First-principles data

Crystal  Symmetry  Theory  Remark  Energy of mixing from GaB4P4Sb and GaB4As4Sb in the I-4 structure [meV/atom]
triclinic GaB4As3PSb  P1  DFT-LDA  doubtful: it includes the strain energy of another functional's geometry  1.435
triclinic GaB4As2P2Sb  P1  hybrid DFT (HSE06)  doubtful: it includes the strain energy of another functional's geometry  3.137